{"compound": "Co3Ni", "space_group": "P-6m2", "method": "DFT (r2SCAN)", "density of states N(E) averaged over approximately EF ± 0.4 eV [states/eV per atom]": 0.798, "spin polarisation in the vicinity of the Fermi level [%]": -66.90, "largest on-site spin moment [μ_B]": 1.885}
{"compound": "Ta2ZrN3", "space_group": "Ima2", "method": "DFT (PBEsol)", "density of states N(E) averaged over approximately EF ± 0.4 eV [states/eV per atom]": 0.251, "Hill shear modulus [GPa]": 169.7, "Hill Young's modulus EH [GPa]": 425.0, "Poisson's ratio (Voigt–Reuss–Hill average)": 0.253, "aggregate compressional wave velocity VP [km/s]": 6.634, "polycrystalline transverse sound velocity [km/s]": 3.817}
{"compound": "Ti6Al2InN3", "space_group": "C2/m", "method": "DFT (LDA)", "density of states N(E) averaged over approximately EF ± 0.4 eV [states/eV per atom]": 0.517}
{"compound": "NbPdSi", "space_group": "Pnma", "system": "cell parameters taken from HfPdSi", "method": "MS1", "density of states N(E) averaged over approximately EF ± 0.4 eV [states/eV per atom]": 0.559}
{"compound": "Nb6Mo5W", "space_group": "Imm2", "method": "hybrid DFT (HSE06)", "density of states N(E) averaged over approximately EF ± 0.4 eV [states/eV per atom]": 0.596, "mixing enthalpy with respect to Fd-3m NbW and Fd-3m NbMo [meV per atom]": -0.577}
{"compound": "LaCoNiGa5", "space_group": "Imm2", "method": "r2SCAN+rVV10", "density of states N(E) averaged over approximately EF ± 0.4 eV [states/eV per atom]": 0.393, "mixing enthalpy with respect to Immm LaCo2Ga5 and Immm LaNi2Ga5 [meV per atom]": -4.578}
{"compound": "Ba6SrCa2Zn3", "space_group": "Cmm2", "system": "(001) biaxial strain, ε = +3%", "method": "vdW-DF-cx", "density of states N(E) averaged over approximately EF ± 0.4 eV [states/eV per atom]": 1.234}
{"compound": "YMnFeAl2C", "space_group": "Pmmm", "method": "hybrid DFT (HSE06)", "density of states N(E) averaged over approximately EF ± 0.4 eV [states/eV per atom]": 0.251, "spin polarisation in the vicinity of the Fermi level [%]": 20.12, "largest on-site spin moment [μ_B]": 3.037}
{"compound": "Nb2VAu9", "space_group": "P-3m1", "method": "PBEsol+SOC", "remark": "doubtful: a missing or small moment may come from starting with too little spin, or none", "density of states N(E) averaged over approximately EF ± 0.4 eV [states/eV per atom]": 1.395, "largest on-site spin moment [μ_B]": 2.522}
{"compound": "fluorite-type lanthanum dihydride", "method": "DFT (LDA)", "density of states N(E) averaged over approximately EF ± 0.4 eV [states/eV per atom]": 0.308}
{"compound": "In5Ga2As3Bi4", "space_group": "R3m", "system": "on the lattice of In5Ga2As3Sb4", "method": "DFT (r2SCAN)", "density of states N(E) averaged over approximately EF ± 0.4 eV [states/eV per atom]": 0.092}
{"compound": "La3FeRu2Co6", "space_group": "C2/m", "method": "DFT (PBEsol)", "remark": "doubtful: it relaxed to a cell whose proportions differ from the given one's by over 8%", "density of states N(E) averaged over approximately EF ± 0.4 eV [states/eV per atom]": 1.060, "spin polarisation in the vicinity of the Fermi level [%]": -33.34, "Hill shear modulus [GPa]": 43.68, "Hill Young's modulus EH [GPa]": 116.3, "max. Γ phonon freq. (computed cell) [cm-1]": 295.5, "largest on-site spin moment [μ_B]": 1.914}
{"compound": "La3SbBiAs", "space_group": "C2/c", "system": "0.5 GPa", "method": "optB88-vdW", "density of states N(E) averaged over approximately EF ± 0.4 eV [states/eV per atom]": 0.190}
{"compound": "ZrTiPSe2", "space_group": "P2/m", "method": "r2SCAN+D3(BJ)", "density of states N(E) averaged over approximately EF ± 0.4 eV [states/eV per atom]": 0.374, "max. Γ phonon freq. (computed cell) [cm-1]": 397.2, "mixing enthalpy with respect to R-3m Ti2PSe2 and R-3m Zr2PSe2 [meV per atom]": 28.79}
{"compound": "TaNbCo6Al4", "space_group": "I4/mmm", "system": "(001) biaxial strain, ε = -2.25%", "method": "r2SCAN+rVV10", "density of states N(E) averaged over approximately EF ± 0.4 eV [states/eV per atom]": 0.440, "strain energy per atom [meV per atom]": 15.60, "average in-plane stress (tensile positive) [GPa]": -9.256}
{"compound": "BaAuO2", "space_group": "C2/m", "method": "r2SCAN+D3(BJ)-ATM", "density of states N(E) averaged over approximately EF ± 0.4 eV [states/eV per atom]": 1.109}
{"compound": "Pt2Pd3Li", "space_group": "P4/mmm", "method": "DFT (r2SCAN)", "density of states N(E) averaged over approximately EF ± 0.4 eV [states/eV per atom]": 1.111, "max. Γ phonon freq. (computed cell) [cm-1]": 431.4}
{"compound": "ZrNb2", "space_group": "Fmmm", "method": "vdW-DF3-opt2", "density of states N(E) averaged over approximately EF ± 0.4 eV [states/eV per atom]": 1.400}
{"compound": "YIn2Sc3O6", "space_group": "C2/m", "method": "HISS", "density of states N(E) averaged over approximately EF ± 0.4 eV [states/eV per atom]": 0.243, "mixing enthalpy with respect to R-3m YScO2 and R-3m InScO2 [meV per atom]": 18.09}
{"compound": "Ni2AuZn", "space_group": "C2/m", "method": "rev-vdW-DF2", "density of states N(E) averaged over approximately EF ± 0.4 eV [states/eV per atom]": 1.001, "spin polarisation in the vicinity of the Fermi level [%]": -26.33, "largest on-site spin moment [μ_B]": 0.259}
{"compound": "BaAg3Sn", "space_group": "Fmm2", "method": "r2SCAN+SOC", "density of states N(E) averaged over approximately EF ± 0.4 eV [states/eV per atom]": 0.402}
{"compound": "Ni4MgIn5Sn2", "space_group": "P-42m", "method": "DFT (LDA)", "density of states N(E) averaged over approximately EF ± 0.4 eV [states/eV per atom]": 0.427, "mixing enthalpy with respect to P-43m Ni4Mg3In5 and P-43m Ni4In5Sn3 [meV per atom]": -3.930}
{"compound": "LaCuAl3", "space_group": "Fmm2", "method": "optB88-vdW", "density of states N(E) averaged over approximately EF ± 0.4 eV [states/eV per atom]": 0.312}
{"compound": "PbSi7C2Ge6", "space_group": "Imm2", "system": "uniaxially strained by +0.8% along [001]", "method": "WC", "density of states N(E) averaged over approximately EF ± 0.4 eV [states/eV per atom]": 0.228}
{"compound": "La6Al2CO", "space_group": "Fm-3m", "method": "WC", "density of states N(E) averaged over approximately EF ± 0.4 eV [states/eV per atom]": 0.634}
{"compound": "Mo2Ru2CoIrSi6", "space_group": "Fmm2", "system": "shear strain of +2.4% between the [010] and [001] directions", "method": "BEEF-vdW", "density of states N(E) averaged over approximately EF ± 0.4 eV [states/eV per atom]": 0.457, "strain energy per atom [meV per atom]": 0.601, "shearing stress [GPa]": 0.593}
{"compound": "Ti2Mo2S5Te3", "space_group": "P3m1", "system": "uniaxially strained by +0.75% along [1-100]", "method": "HSE12s", "density of states N(E) averaged over approximately EF ± 0.4 eV [states/eV per atom]": 0.212}
{"compound": "ordered MoS0.5Se1.5", "space_group": "P-3m1", "system": "cell parameters taken from Ti2SSe3", "method": "rVV10", "density of states N(E) averaged over approximately EF ± 0.4 eV [states/eV per atom]": 0.784}
{"compound": "ZrTiN2", "space_group": "C2/m", "method": "r2SCAN+D3(BJ)", "density of states N(E) averaged over approximately EF ± 0.4 eV [states/eV per atom]": 0.422}
{"compound": "nickel monoboride", "space_group": "P21/m", "method": "DFT (r2SCAN)", "density of states N(E) averaged over approximately EF ± 0.4 eV [states/eV per atom]": 0.291, "max. Γ phonon freq. (computed cell) [cm-1]": 795.1}
{"compound": "VW", "space_group": "P-3m1", "system": "3/3 SL", "method": "DFT (r2SCAN)", "density of states N(E) averaged over approximately EF ± 0.4 eV [states/eV per atom]": 0.911, "Drude ħω_p (rms average over x, y and z) [eV]": 6.917, "ωp (basal plane) [eV]": 7.209, "c-axis Drude plasma frequency [eV]": 6.291, "direction-averaged ρλ [10⁻¹⁶ Ω m²]": 6.226, "basal-plane ρλ [10⁻¹⁶ Ω m²]": 5.718}
{"compound": "SnMo3S6Te2", "space_group": "P3m1", "method": "BEEF-vdW", "density of states N(E) averaged over approximately EF ± 0.4 eV [states/eV per atom]": 0.143}